DFT results

Task: estimate the OrbMol (a learned potential, on PBE0 structures) result for the decomposition of (H₃C)₃Si–OCF₃ by loss of COF₂.
Answer: energy barrier 1.518 eV and ΔE_r 0.031 eV

Q: What does HSE06 (VASP, on relaxed structures, arrangements: 3) give for B hopping along Si⁰-Si²⁺-O at a Si(110)/SiO2 interface, model E (entry 30: Si-Si 2.35 Å, Si-O-Si 138°) with charge +1?
A: The E_form vs. the atom in crystalline Si and a host of equal charge is 1.52 eV.

Q: What does r²SCAN give for the tin dopant replacing silicon at site 1 of atomic plane 4 (coordinated by 4 Si) at the interface between silicon and amorphous Zr₀.₅₀Si₀.₅₀, sample 2?
A: The excess volume introduced by the dopant is 7.34 Å3, the energy remaining after the dopant is removed is 0.00066 eV and the residual volume change after dopant removal (absolute value) is 0.090 Å3.

Q: What does kinetic Monte Carlo on the mean of r2SCAN and BEEF-vdW give for the monolayer Rh/Ru(0001) surface with oxygen adsorbed from 100 L of O₂ at 600 K (remark: a bulk oxide is more stable)?
A: The oxygen coverage θ_O is 0.41 ML.

Q: What does HSE06 (VASP, unrelaxed, k points: 2) give for the As-doped a-Ti₀.₆₂(Si,Ge)0.38/Si₀.₅Ge₀.₅ contact stack (sample 1, dopant substituted for Ge at site 7 of the amorphous film, local environment of 8 Ti and 1 Si)?
A: The energy of segregation from the bulk is -1.46 eV and the change in electron Schottky barrier height is -0.001 eV.

Task: estimate the HSE06 (VASP, on a learned potential's structure, mesh: 2) result for the Li jump along the O-Si⁴⁺-O unit at site 28, with Si-O-Si bond angles of 153° and 134°, in SiO₂/Si(001) interface model B at an applied strain of -1.5%.
Answer: formation energy referenced to the atom in crystalline Si -0.69 eV

Task: estimate the LDA (SIESTA, on a learned potential's structure, basis: double-ζ polarised, mesh ang: 28, transmission mesh ang: 130) result for a Σ11(113) copper grain boundary containing an interstitial sulfur impurity at site 1.
Answer: RA product 1.041 fΩ m²

Task: estimate the r2SCAN (our DFT code, on a learned potential's structure, mesh ang: 32) result for a Σ = 5 (310) boundary in molybdenum containing carbon in interstitial void 1.
Answer: segregation energy per defect -2.44 eV and boundary energy γ -0.62 J m-2

Task: estimate the HSE06 (CP2K, on relaxed structures, auxiliary basis: admm-tz2p) result for O hopping along CH2(for O)-Si⁴⁺-CH2(for O) at a Si(001)/SiO2 interface, model A (around 10: Si-O-Si 134° and 118°) at +7.0% strain.
Answer: reaction energy of the hop -0.410 eV

Q: What does r2SCAN (our DFT code, free layers: 2, layers: 4) give for oxygen adsorbed on -1%-strained Re(0001) with a subsurface Rh layer?
A: The ΔE_ads(O, θ = 1/4 ML) is -3.73 eV and the wavenumber of the perpendicular mode of adsorbed O at 1/4 ML is 531 1/cm.

Task: estimate the r2SCAN (VASP, relaxed, k points: 6) result for the Ga-doped a-Ti₀.₅₀(Si,Ge)0.50/Si₀.₅Ge₀.₅ contact (sample 13, dopant on Ge site 3 in plane 5, with 1 Ge and 3 Si neighbors).
Answer: energy of segregation from the bulk -0.09 eV, change in electron Schottky barrier height 0.582 eV and excess volume introduced by the dopant -1.55 Å3

Task: estimate the r2SCAN (VASP, relaxed, spin orbit: False, test path: True) result for the elementary diffusion step of selenium along O–Si(IV)–O at the SiO₂/Si(001) interface with -0.2% applied strain (model A, around site 21, Si–O–Si bridge angles 144° and 139°).
Answer: hopping barrier 0.88 eV